Simulation summary

| Crystal | Symmetry | Theory | Result |
|---|---|---|---|
| Ir$_2$Ni$_2$Co$_3$ | C2/m | r2SCAN meta-GGA | absolute value of the spin moment μ$_S$ at the Co site (SOC included) 2.06 μ_B; absolute value of the spin moment μ$_S$ at the Ni site (SOC included) 0.82 μ_B; absolute value of the spin moment μ$_S$ at the Ir site (SOC included) 0.50 μ_B; net spin magnetic moment including spin–orbit interaction 8.37 μB per formula unit |
| AlHfMn$_2$ | Fm$\bar{3}$m | r2SCAN meta-GGA | absolute value of the spin moment μ$_S$ at the Mn site (SOC included) 3.16 μ_B; absolute value of the spin moment μ$_S$ at the Hf site (SOC included) 0.46 μ_B; net spin magnetic moment including spin–orbit interaction 5.40 μB per formula unit |
| TiSbPoO$_6$ | P312 | r2SCAN meta-GGA | absolute value of the spin moment μ$_S$ at the Ti site (SOC included) 0.00 μ_B |
| Ti6Fe5Ir | Immm | r2SCAN meta-GGA | absolute value of the spin moment μ$_S$ at the Ti site (SOC included) 0.61 μ_B; net spin magnetic moment including spin–orbit interaction 1.30 μB per formula unit |
| PbUF6 | Fm-3m | r²SCAN+U | absolute value of the spin moment μ$_S$ at the U site (SOC included) 1.57 μ_B; net spin magnetic moment including spin–orbit interaction 1.90 μB per formula unit |
| Pt$_9$V$_2$Nb | P4/mmm | r2SCAN meta-GGA | absolute value of the spin moment μ$_S$ at the V site (SOC included) 1.85 μ_B; net spin magnetic moment including spin–orbit interaction 3.60 μB per formula unit |
| Ni$_6$CrTa | Pmm2 | r2SCAN meta-GGA | absolute value of the spin moment μ$_S$ at the Cr site (SOC included) 2.53 μ_B |
| RhCo$_4$Hf$_5$ | P4/mmm | r2SCAN meta-GGA | absolute value of the spin moment μ$_S$ at the Co site (SOC included) 1.49 μ_B; absolute value of the spin moment μ$_S$ at the Rh site (SOC included) 0.28 μ_B; net spin magnetic moment including spin–orbit interaction 4.62 μB per formula unit |
| BSCCO-2223 (Cu$_3$Bi$_2$Ca$_2$Sr$_2$O$_{10}$) | - | r²SCAN+U | absolute value of the spin moment μ$_S$ at the Cu site (SOC included) 0.51 μ_B |
| Ac$_3$CeN$_4$ | Pmn2$_1$ | r2SCAN meta-GGA | absolute value of the spin moment μ$_S$ at the Ce site (SOC included) 0.70 μ_B |
| Co$_7$Te$_4$O$_{12}$Br$_6$ | C2/c | r²SCAN+U | absolute value of the spin moment μ$_S$ at the Co site (SOC included) 2.54 μ_B; net spin magnetic moment including spin–orbit interaction 3.00 μB per formula unit |
| OsRb$_2$I$_2$Br$_4$ | Fmmm | r²SCAN+rVV10 | absolute value of the spin moment μ$_S$ at the Os site (SOC included) 1.12 μ_B |